PtCu2 in Fm-3m | DFT-HSE06 | mean atomic volume: 16.1 Å³/atom
ordered Mg0.75Zn0.25O in Cmmm, no. 65, at 8 GPa | AM05 | mean atomic volume: 9.2 Å³/atom
TiSi2C3 in P3m1, no. 156, at 20 GPa | DFT-r2SCAN | mean atomic volume: 10.3 Å³/atom
Cu2PtTi in P4/mmm, no. 123 | LAK | mean atomic volume: 14.3 Å³/atom
FeV3O6 in R3, no. 146 | HSE03 | mean atomic volume: 10.2 Å³/atom
ZnNiGe in P4/nmm, no. 129 | DFT-r2SCAN | mean atomic volume: 14.1 Å³/atom
Rh2CoTi3 in P4/mmm, no. 123 | PET-OMat-S (machine-learned potential) | mean atomic volume: 14.4 Å³/atom
Si3C in Imm2, no. 44 | DFT-PBEsol | mean atomic volume: 14.7 Å³/atom
B4NP2As in Pm | r2SCANh | mean atomic volume: 10.5 Å³/atom
In2CuAgNi2 in P3m1, no. 156, biaxial ε∥ = -1%, (11-20) plane | r2SCAN+rVV10 | mean atomic volume: 14.7 Å³/atom
Mg4Ca2Eu3Ba3 in I4/mmm, no. 139 | DFT-HSE06 (remark: not the ground state) | mean atomic volume: 43.0 Å³/atom
InPS3 in Cmc2_1, no. 36 | rVV10 | mean atomic volume: 21.7 Å³/atom